When an isolated Cr⁰–Rh⁰ atom pair (lowest state found, repulsive part of V(R), classical collision of moving Rh with stationary Cr, lab-frame projectile energy) is calculated with scalar-relativistic r2SCAN (remark: not checked against measurements), the nuclear stopping cross section (at 298 eV) is 486 eV Å², the nuclear stopping cross section (at 894 eV) is 947 eV Å², the nuclear stopping cross section (at 2979 eV) is 1810 eV Å² and the nuclear stopping cross section (at 8937 eV) is 2850 eV Å².
When an isolated V⁰–Os⁰ atom pair (lowest state found, repulsive part of V(R), classical collision of moving V with stationary Os, lab-frame projectile energy) is calculated with scalar-relativistic r2SCAN (remark: not checked against measurements), the nuclear stopping cross section (at 127 eV) is 163 eV Å², the nuclear stopping cross section (at 380 eV) is 329 eV Å², the nuclear stopping cross section (at 1268 eV) is 643 eV Å² and the nuclear stopping cross section (at 3803 eV) is 1050 eV Å².